Calculated properties

We ran GGA-PBEsol on the Pt-Al compound Pt<sub>4</sub>Al [P4/m, no. 83] and found that its net magnetization is 0.00 μB per atom. We ran r²SCAN on a (114) slab of Pd-Au-Cd compound PdAu<sub>6</sub>Cd [I4/mmm, no. 139] and found that its γ<sub>surf</sub> is 0.93 J m-2. We ran r²SCAN on the (103) surface of Mg11Zn4InS16 [I4/mmm] and found that its γ<sub>surf</sub> is 0.53 J m-2. When a neutral O vacancy (V<sub>O</sub>) in lithium magnesium nickel oxide LiMg<sub>2</sub>NiO<sub>4</sub> [C2/m, no. 12] is calculated with r²SCAN+U, the vacancy-induced Δμ<sub>tot</sub> is 2 Bohr magnetons. We ran r²SCAN on pyrite-type GeN<sub>2</sub> [Pa-3, no. 205] and found that its D<sub>calc</sub> is 6.53 g/cm3, its decomposition energy (negative if stable) is 325 meV/atom and its energy of cohesion is 4.29 eV per atom. When the bismuth magnesium sulfide Bi<sub>2</sub>MgS<sub>4</sub> [C2/m, no. 12] is calculated with HSE, the net magnetization is 0.00 μB per atom. We ran HSE on Si<sub>2</sub>BP [I-42d, no. 122] and found that its calculated energy band gap is 0.94 eV. When the Mn-Fe compound Mn<sub>2</sub>Fe [I4/mmm, no. 139] is calculated with r²SCAN, the largest local moment is 3.52 Bohr magnetons, the saturation magnetic polarisation J<sub>s</sub> is 0.00 T and the magnitude of the spin polarization at the Fermi level is 0.00 %.